r2SCAN+rVV10 gives InAg5Se4 (P2_1, no. 4) a mass per unit volume of 7.11 g/cm³ and an atomisation energy per atom of 3.16 eV per atom. DFT-r2SCAN predicts that RbPoF5 (I4mm, no. 107) has a mass per unit volume of 2.86 g/cm³, a decomposition energy (negative if stable) of 145 meV per atom and an atomisation energy per atom of 3.52 eV per atom.